Computed values

compound	symmetry	case	functional	mean distance to the nearest neighbour [Å]	distance between the film's outermost nuclei [Å]	shortest distance between two atoms [Å]
MgZnSe2	P63mc	(10-10) surface, 10.6 Å film	PBEsol	2.429	10.03	2.357